Task: estimate the PBEsol result for the (010) SnSi₅ surface (Imm2) (17.8 Å film, hydrogen-capped).
Answer: surface energy relative to the bulk and H2 molecules 0.186 J/m²

Q: What does PBEsol give for Nb₂YLaO₈ (P2)?
A: The formation energy is -3.27 eV/atom.